Simulation summary

CaBi2B4O10 (P-1)
functional: r2SCAN meta-GGA
heat of formation: -2.38 eV/atom

Bi3Sn (Pmmn), 119Sn Mössbauer spectrum
functional: r²SCAN+rVV10
isomer shift (IS) at the Sn site relative to CaSnO3 or SnO2: 2.57 mm/s
Sn Mössbauer ΔEQ: -0.37 mm/s
main component Vzz of the EFG tensor at Sn: 4.45 ×10²¹ V/m²
ηQ(Sn): 0.13

Al2Au10Sr (Fmmm)
functional: r2SCAN meta-GGA
real part of the relative permittivity at 633 nm: -16
imaginary dielectric function ε2(633 nm): 18

gadolinium(II) iodide (R3m)
functional: r²SCAN+rVV10
me* (∥ ab): 23 m₀

Ca8HP5 (I-4)
functional: r2SCAN meta-GGA
calculated minimum direct energy gap: 2.05 eV

Bi3Cr4O12Y (Pm)
functional: r²SCAN+U
hole effective mass at 8 degrees from the direction perpendicular to the ab plane: 1.3 m₀
hole effective mass at 8° from the a axis: 2.0 m₀
b-axis hole effective mass: 6.7 m₀

Cs2I6InY (Fm-3m)
functional: r²SCAN+rVV10
formation energy relative to the convex hull: 54 meV/atom
cohesive energy (E_coh): 3.18 eV/atom
ρ_calc: 4.19 g/cm3
energy of formation including the spin-orbit interaction: -1.432 eV/atom

Co2La5Sn (I4/mcm)
functional: r2SCAN meta-GGA
number of electrons in occupied 5d states per La atom: 2.3
occupied La 5d band center relative to the Fermi level: -1.59 eV
number of electrons in occupied 4f states per La atom: 0.2
occupied La 4f band center relative to the Fermi level: -1.10 eV
number of electrons in occupied 3d states per Co atom: 7.8
occupied Co 3d band center relative to the Fermi level: -1.70 eV

Ir2MoRh (Amm2)
functional: r2SCAN meta-GGA
number of electrons in occupied 4d states per Mo atom: 5.1
occupied Mo 4d band center relative to the Fermi level: -3.64 eV
number of electrons in occupied 4d states per Rh atom: 8.2
occupied Rh 4d band center relative to the Fermi level: -3.57 eV
number of electrons in occupied 5d states per Ir atom: 7.8
occupied Ir 5d band center relative to the Fermi level: -4.01 eV

Cu3S4Zr (Amm2)
functional: r2SCAN meta-GGA
shortest Cu–S bond length: 2.24 angstrom
shortest Zr–S bond length: 2.51 angstrom

Ag3NaS2 (Fd-3m)
functional: r2SCAN meta-GGA
average QTAIM atomic volume of Na: 9.0 Å3
average QTAIM atomic volume of Ag: 19.6 Å3
average QTAIM atomic volume of S: 25.8 Å3

AcCsF6Ni (Imma)
functional: r²SCAN+U
average QTAIM atomic volume of Cs: 35.8 Å3
average QTAIM atomic volume of Ni: 9.2 Å3
average QTAIM atomic volume of Ac: 21.9 Å3
average QTAIM atomic volume of F: 15.7 Å3

C4H18Cl4MnN8O4 (P21/c)
functional: r²SCAN+rVV10
net magnetization: 0.13 Bohr magnetons per atom

AlCd2NaSe4 (I-42m)
functional: r²SCAN+rVV10 shifted to the HSE06 gap
calculated energy difference ΔE (absorption onset minus band gap): 0.14 eV
optical absorption edge at 10 μm⁻¹ (direct transitions only): 3.50 eV
direct contribution to the absorption coefficient at 589 nm: 0.00 per μm
theoretical maximum power conversion efficiency of a 0.5 μm thick solar cell from direct absorption: 12.6 %

Rh3Te2 (Cmcm)
functional: r2SCAN meta-GGA
σ_abs/V for a small spherical nanoparticle in water at λ = 400–700 nm: 15 μm²/μm³
σ_abs/V for a small spherical nanoparticle in water at λ = 700–1350 nm: 5.1 μm²/μm³

Na2Ca2WO6 (C2/m)
functional: r²SCAN shifted to the HSE06 gap
optical absorption edge at 1 μm⁻¹ (direct transitions only): 5.20 eV
calculated energy difference ΔE (absorption onset minus band gap): 0.20 eV
optical absorption edge at 10 μm⁻¹ (direct transitions only): 5.47 eV
direct contribution to the absorption coefficient at 589 nm: 0.00 per μm
theoretical maximum power conversion efficiency of a 0.5 μm thick solar cell from direct absorption: 0.0 %

olivine magnesium manganese orthosilicate
functional: r²SCAN+U shifted to the HSE06 gap
optical absorption edge at 1 μm⁻¹ (direct transitions only): 5.46 eV
calculated energy difference ΔE (absorption onset minus band gap): 0.91 eV
optical absorption edge at 10 μm⁻¹ (direct transitions only): 6.43 eV
direct contribution to the absorption coefficient at 589 nm: 0.00 per μm
theoretical maximum power conversion efficiency of a 0.5 μm thick solar cell from direct absorption: 0.0 %

ScPd2AuZn2 (P-3m1)
functional: r2SCAN meta-GGA
density of states at the Fermi level with spin-orbit coupling: 0.47 per eV per atom

AgBiGe2Se6 (C2/c)
functional: r²SCAN+rVV10
shortest Ge–Se bond length: 2.36 angstrom
shortest Ag–Se bond length: 2.60 angstrom
shortest Bi–Se bond length: 2.90 angstrom

Au3Ba2In4Sb (P-4m2)
functional: r2SCAN meta-GGA
ħω_p: 3.15 eV
root mean square (RMS) electron velocity on the Fermi surface: 5.09 ×10⁵ m/s
resistivity–mean free path product (ρλ): 27.4 ×10⁻¹⁶ Ω m²
lowest free-carrier plasma energy: 1.51 eV
Drude plasma energy (maximum over directions): 3.70 eV
ρλ along the most favorable axis: 20.2 ×10⁻¹⁶ Ω m²

LaWN3 (Pmc21)
functional: r2SCAN meta-GGA
formation energy relative to the convex hull: 12 meV/atom
cohesive energy (E_coh): 6.46 eV/atom
ρ_calc: 9.28 g/cm3
energy of formation including the spin-orbit interaction: -1.197 eV/atom

CoHgO8Pu2 (Cmmm)
functional: r²SCAN+U
conduction-band effective mass along c: 1.7 m₀
effective mass of electrons along the crystallographic a axis: 7.8 m₀

VNiIr (Cm)
functional: r2SCAN meta-GGA
avg. Bader charge (V): 1.23 e
avg. Bader charge (Ni): -0.18 e
avg. Bader charge (Ir): -1.05 e

CoCuHfNi (Pmmm)
functional: r2SCAN meta-GGA
ħω_p: 2.52 eV
root mean square (RMS) electron velocity on the Fermi surface: 4.69 ×10⁵ m/s
resistivity–mean free path product (ρλ): 43.9 ×10⁻¹⁶ Ω m²
lowest free-carrier plasma energy: 2.19 eV
Drude plasma energy (maximum over directions): 2.69 eV
ρλ along the most favorable axis: 39.7 ×10⁻¹⁶ Ω m²